Within HSE06 hybrid DFT, a (100)-oriented surface of Ca2Hf3O8 in C2/m (5.2 Å thin film) is found to have an ionization potential of 5.07 eV.

Within r2SCAN meta-GGA, a (101)-oriented surface of V2Mn3Al in P4/mmm (8.2 Å thin film) (remark: doubtful) is found to have a WF of 3.42 eV.

Within r2SCAN meta-GGA, Cu_Ta in A15 Ta3Au (on 1 of 24 sublattice sites) is found to have a substitution energy of 0.52 eV.

Neutral V_Pt (next to 12 Pt) in Pt7Ag in Fm-3m (32-atom host supercell) was studied in r2SCAN meta-GGA, where its electronic DOS in a window of about ±0.4 eV centered on the Fermi energy equals 1.066 states/eV per atom.

The (11-20) surface of TaFeB4 in P6/mmm (9.3 Å film) was studied in r2SCAN meta-GGA (remark: doubtful: the cells may be in different spin or electronic states, so their differences needn't come from the stated change), where its WF equals 4.90 eV.

Within r2SCAN meta-GGA, Pd_Si (site 1 of 2) in α-trisilicon tetranitride (on 1 of 12 sublattice sites) is found to have a substitution energy of 8.32 eV.

Within HSE06 hybrid DFT, neutral V_O (site 6 of 6) in SrPbTi2O6 in C2/m (40-atom host supercell, chemical potentials taken from the elemental phases) (remark: doubtful: it includes the strain energy of another functional's geometry) is found to have a defect formation enthalpy ΔH_f of 4.06 eV.

A (11-20)-oriented surface of CoRhF6 in R-3 (12.4 Å thin film) was studied in CHGNet 0.3.0 (machine-learned potential), where its surface energy equals 0.51 J m⁻².

Within rMS-RPBEl, a (010)-oriented surface of InAl4PAs4 in Cm (4.0 Å thin film) is found to have an EA of 3.46 eV.

Neutral V_As (site 4 of 4) in GaAl6As7 in I-4m2 (28-atom host supercell, chemical potentials taken from the elemental phases) was studied in r2SCAN meta-GGA, where its defect formation enthalpy ΔH_f equals 4.29 eV.

Within GGA-PBEsol, Re2WNi12 in I4/m is found to have an electronic DOS in a window of about ±0.4 eV centered on the Fermi energy of 0.930 states/eV per atom, a Hill shear modulus of 123.1 GPa, a modulus of elasticity (Hill average) of 320.9 GPa, an elastic constant C11 of 398.9 GPa, an elastic constant C12 of 192.3 GPa and an elastic constant C13 of 223.9 GPa.

Neutral Pt_W in W2IrPt in P4/mmm (36-atom host supercell) was studied in GGA-PBEsol, where its electronic DOS in a window of about ±0.4 eV centered on the Fermi energy equals 0.672 states/eV per atom.

Within GGA-PBEsol, MgNiN in P4/mmm is found to have a ΔE_f of -0.42 eV per atom.

The (110) surface of Na5BrI4 in I4/mmm (12.7 Å film) was studied in r2SCAN meta-GGA, where its surface energy equals 0.12 J m⁻².

Within GGA-PBEsol, a (001)-oriented surface of Ti2MoGe6 in C222 (20.1 Å thin film) is found to have an electronic DOS in a window of about ±0.2 eV centered on the Fermi energy of 0.580 states/eV per atom.

Within BEEF-vdW, Ga_Si in Pu3Si2 in P4/mbm (on 1 of 12 sublattice sites) (remark: doubtful: it includes the strain energy of another functional's geometry) is found to have a substitution energy of 0.50 eV.

A (11-20)-oriented surface of Ca4S3 in R-3m (9.9 Å thin film) was studied in GGA-PBEsol, where its surface energy equals 0.88 J m⁻².

RbNa2Bi in Pmmn was studied in r2SCAN meta-GGA (remark: doubtful: the gap is so narrow that the bands may be inverted), where its direction-averaged hole mass m_h (harmonic mean) equals 0.157 m0.

Within HSE06 hybrid DFT, Sb_Te (site 1 of 3) in MgCd5Te6 in P-4m2 (on 1 of 12 sublattice sites) is found to have a computed largest energy gap near the Fermi level of 1.208 eV and a computed energy of the lowest unoccupied state relative to the highest occupied state of 0.000 eV.

copper cobalt tin sulphide in I-42m was studied in r2SCAN meta-GGA, where its unit-cell parameter a equals 5.371 Å and its lattice parameter c equals 10.72 Å. Experimentally, it has a = 5.402, c = 10.805 Å (stannite, 300 K).

A (100)-oriented surface of Ca2Ag in I4/mcm (14.8 Å thin film) was studied in GGA-PBEsol, where its WF equals 2.58 eV.

NbSnTeS2Se in Cm was studied in r2SCAN+D3(BJ), where its computed energy gap equals 0.00 eV.

Within r2SCAN meta-GGA, BaSrIn2I6 in R3 is found to have a volume of 49.8 Å^3/atom.

Within GGA-PBEsol, In_V (site 3 of 3) in pentavanadium octasulfide in C2/m (on 1 of 10 sublattice sites) is found to have a near-E_F spin polarization of 21.80 %, a total spin moment per cell of 2.305 μ_B and a largest single-site spin moment (m_max) of 1.229 μ_B.

Within LAK, ZnAlSbTe in R3m (remark: doubtful: it includes the strain energy of another functional's geometry) is found to have a ΔE_f of -0.41 eV per atom.

Neutral La_Ni in La4NiGa3 in Pmm2 (32-atom host supercell) was studied in vdW-DF2, where its electronic DOS in a window of about ±0.4 eV centered on the Fermi energy equals 0.999 states/eV per atom.

Within HSE06 hybrid DFT, Nb4SbSe8 in F-43m is found to have an electronic DOS in a window of about ±0.4 eV centered on the Fermi energy of 0.595 states/eV per atom.

Within r2SCAN meta-GGA, the (100) surface of V3PtN in C2/m (13.2 Å film) is found to have an electronic DOS in a window of about ±0.2 eV centered on the Fermi energy of 0.819 states/eV per atom.

In_Au in NbAu2 in P6/mmm (on 1 of 18 sublattice sites) was studied in r2SCAN meta-GGA, where its unit-cell parameter a equals 4.670 Å, its lattice parameter c equals 2.759 Å, its doped-site bond distance d_avg, averaged over the 11 nearest neighbours equals 2.920 Å and its change in average atomic volume equals 0.926 %.

Within DFT-LDA, Nb2CN in Imm2 is found to have an electronic DOS in a window of about ±0.4 eV centered on the Fermi energy of 0.508 states/eV per atom.

Within HSE06 hybrid DFT, neutral P_i in B4P2AsSb in P-4m2 (32-atom host supercell) is found to have a computed largest energy gap near the Fermi level of 0.559 eV, a computed energy of the lowest unoccupied state relative to the highest occupied state of 0.559 eV, a total spin moment per cell of 1 μ_B and a largest single-site spin moment (m_max) of 0.135 μ_B.

Within GGA-PBEsol, neutral V_Cu in Na2CuAs in Cmcm (32-atom host supercell, chemical potentials taken from the elemental phases) is found to have a defect formation enthalpy ΔH_f of 0.95 eV.